Formula; Symmetry; System; Method; Remark; Result
scheelite-type LuVO4; I41/a, No. 88; lanthanum at the vanadium position, 25% La-doped; vdW-DF-cx; -; "net spin magnetic moment per cell 2 Bohr magnetons; maximum site-projected spin moment 0.560 Bohr magnetons"
CaP2O4H4; C2/c, No. 15; nitrogen at the oxygen position (2-fold site), substitution level 1/16; r2SCAN; -; "net spin magnetic moment per cell 1 Bohr magnetons; maximum site-projected spin moment 0.554 Bohr magnetons"
UCaO4; R-3m; neutral F interstitial, 24-atom cell; TASK; doubtful; "net spin magnetic moment per cell 0.135 Bohr magnetons; maximum site-projected spin moment 0.205 Bohr magnetons"
24R-SiC; -; chlorine at the carbon position (site 3 of 8), 3.12% Cl-doped; PBEsol; doubtful; "net spin magnetic moment per cell 0.386 Bohr magnetons; maximum site-projected spin moment 0.018 Bohr magnetons"
Bi2Sb2Se3Te3; -; neutral antimony on the tellurium site (3-fold site) in a sheet, 20 atoms per supercell; LDA; doubtful: the moment doesn't fit the electron count, so bands are partly filled on this k-mesh; "net spin magnetic moment per cell 0.809 Bohr magnetons; maximum site-projected spin moment 0.222 Bohr magnetons"
CuGaBr4; I-4, No. 82; tin at the gallium position, 20% Sn-doped; PBEsol; -; "net spin magnetic moment per cell 1 Bohr magnetons; maximum site-projected spin moment 0.142 Bohr magnetons"
Na3GaF6; R-3, No. 148; neutral native fluorine interstitial, 30 atoms per supercell; r2SCAN+rVV10; -; "net spin magnetic moment per cell 1 Bohr magnetons; maximum site-projected spin moment 0.614 Bohr magnetons"
Ti4SnTe8; R-3m, No. 166; neutral interstitial nitrogen atom, 26 atoms per supercell; PBEsol; doubtful; "net spin magnetic moment per cell 0.124 Bohr magnetons; maximum site-projected spin moment 0.156 Bohr magnetons"
chalcopyrite AgGaS2; I-42d; Pt substituting for Ag, 25% Pt; PBEsol; -; "net spin magnetic moment per cell 0.950 Bohr magnetons; maximum site-projected spin moment 0.410 Bohr magnetons"
Ga4Al4NP7; Cm, No. 8; neutral vacant phosphorus site (site 3 of 7), 32 atoms per supercell; PBEsol; doubtful; "net spin magnetic moment per cell 0.323 Bohr magnetons; maximum site-projected spin moment 0.033 Bohr magnetons"
Na2Li2RuO4; C2/m; Zn substituting for Li, 1 in 6; r2SCAN; not the ground state; "net spin magnetic moment per cell 5 Bohr magnetons; maximum site-projected spin moment 1.095 Bohr magnetons"
Ba2MgSeO6; Fm-3m, No. 225; neutral interstitial hydrogen atom, 40 atoms per supercell; r2SCAN; -; "net spin magnetic moment per cell 1 Bohr magnetons; maximum site-projected spin moment 0.167 Bohr magnetons"
BaV2F6; P-31m, No. 162; neutral interstitial hydrogen atom, 27 atoms per supercell; r2SCAN+D3(BJ)-ATM; not the ground state; "net spin magnetic moment per cell 17 Bohr magnetons; maximum site-projected spin moment 2.328 Bohr magnetons"
Mg3ZnSi4N8; P1, No. 1; oxygen at the nitrogen position (site 2 of 8), 6.25% O-doped; r2SCAN; -; "net spin magnetic moment per cell 0.999 Bohr magnetons; maximum site-projected spin moment 0.233 Bohr magnetons"
Hf2WIrO8; Cmmm; neutral O interstitial, 24-atom cell; vdW-DF-cx; -; "net spin magnetic moment per cell 0.000 Bohr magnetons; maximum site-projected spin moment 0.000 Bohr magnetons"
K2NaFeO3; Cmme; As substituting for O (next to 1 Fe), 1 in 12; r2SCAN; -; "net spin magnetic moment per cell 1 Bohr magnetons; maximum site-projected spin moment 3.692 Bohr magnetons"
Ba2V3O9; P21; Ge substituting for O (site 7 of 9), 1 in 18; r2SCAN; doubtful; "net spin magnetic moment per cell 2 Bohr magnetons; maximum site-projected spin moment 1.356 Bohr magnetons"
Ga3AlAs4; P3m1, No. 156; neutral vacant gallium site (site 1 of 6), 48 atoms per supercell; PBEsol; doubtful: the moment doesn't fit the electron count, so bands are partly filled on this k-mesh; "net spin magnetic moment per cell 0.811 Bohr magnetons; maximum site-projected spin moment 0.147 Bohr magnetons"
CuC2NH2Br; -; tellurium at the bromine position in a sheet, 16.7% Te-doped; PBEsol; -; "net spin magnetic moment per cell 1 Bohr magnetons; maximum site-projected spin moment 0.193 Bohr magnetons"
Ca2Ga2O5; Ima2, No. 46; manganese at the calcium position, substitution level 1/8; r2SCAN+rVV10; -; "net spin magnetic moment per cell 5 Bohr magnetons; maximum site-projected spin moment 4.358 Bohr magnetons"
La3AgSnS7; P63, No. 173; phosphorus at the sulfur position (site 2 of 3), substitution level 1/14; LDA; -; "net spin magnetic moment per cell 0.997 Bohr magnetons; maximum site-projected spin moment 0.630 Bohr magnetons"
Ag2SO3; P21/c, No. 14; bismuth at the sulfur position, substitution level 1/8; r2SCAN; -; "net spin magnetic moment per cell 1 Bohr magnetons; maximum site-projected spin moment 0.151 Bohr magnetons"
Mn2Cr3GaS8; R-3m; neutral Cr-on-S antisite (next to 2 Cr, 1 Ga and 1 Mn), 28-atom cell; vdW-DF; -; "net spin magnetic moment per cell 0.000 Bohr magnetons; maximum site-projected spin moment 4.287 Bohr magnetons"
wurtzite-derived ZnSiN2; -; platinum at the zinc position, substitution level 1/8; r2SCAN; -; "net spin magnetic moment per cell 2 Bohr magnetons; maximum site-projected spin moment 0.942 Bohr magnetons"
BaZrO3; I4/mcm; Ca substituting for Zr, 12.5% Ca; r2SCAN; -; "net spin magnetic moment per cell 1.996 Bohr magnetons; maximum site-projected spin moment 0.214 Bohr magnetons"
CaAl2O4; P21/m, No. 11; scandium at the calcium position, substitution level 1/4; PBEsol+SOC; -; "net spin magnetic moment per cell 1 Bohr magnetons; maximum site-projected spin moment 0.601 Bohr magnetons; maximum absolute m_orb over all atomic sites 0.007 Bohr magnetons"
wurtzite MgSe; P63mc, No. 186; antimony at the magnesium position, substitution level 1/24; AM05; -; "net spin magnetic moment per cell 1 Bohr magnetons; maximum site-projected spin moment 0.570 Bohr magnetons"
SrH2O2; Pnma, No. 62; potassium at the strontium position, substitution level 1/8; LDA; -; "net spin magnetic moment per cell 0.915 Bohr magnetons; maximum site-projected spin moment 0.156 Bohr magnetons"
KH3Cu2P2O8F2; C2/m, No. 12; neutral native fluorine interstitial, 36 atoms per supercell; r2SCAN+D3(BJ)-ATM; -; "net spin magnetic moment per cell 5 Bohr magnetons; maximum site-projected spin moment 0.916 Bohr magnetons"
CdZnSiO4; Cm, No. 8; neutral vacant cadmium site (6-fold site), 28 atoms per supercell; PBEsol; doubtful: the moment doesn't fit the electron count, so bands are partly filled on this k-mesh; "net spin magnetic moment per cell 1.124 Bohr magnetons; maximum site-projected spin moment 0.229 Bohr magnetons"
ZrGe5N8; I-4, No. 82; neutral vacant nitrogen site (next to 3 Ge), 28 atoms per supercell; r2SCAN; -; "net spin magnetic moment per cell 1 Bohr magnetons; maximum site-projected spin moment 0.126 Bohr magnetons"
HfS3; P21/m; Au substituting for S (site 1 of 3), 1 in 24; r2SCAN+rVV10; doubtful; "net spin magnetic moment per cell 0.333 Bohr magnetons; maximum site-projected spin moment 0.132 Bohr magnetons"